First-principles data

Cd2Sb3I in C2/c | r2SCAN+rVV10 | frequency of the lowest Γ-point optical mode 27 cm^-1 | frequency of the highest optical mode at the Γ point (LO–TO splitting included) 189 cm^-1 | mean infrared-active phonon frequency 57 cm^-1
TlSeCN in Pbcm | r2SCAN+rVV10 | frequency of the lowest Γ-point optical mode 28 cm^-1 | frequency of the highest optical mode at the Γ point (LO–TO splitting included) 2079 cm^-1
CsCuBr₂ (cesium copper bromide) in I4̄m2 | r2SCAN+rVV10 | frequency of the lowest Γ-point optical mode 61 cm^-1 | frequency of the highest optical mode at the Γ point (LO–TO splitting included) 173 cm^-1
KTlGe (potassium thallium germanide) in P4₂/mmc | r2SCAN+rVV10 | frequency of the lowest Γ-point optical mode 16 cm^-1 | highest zone-centre vibrational wavenumber excluding the longitudinal-optical (LO) shift 142 cm^-1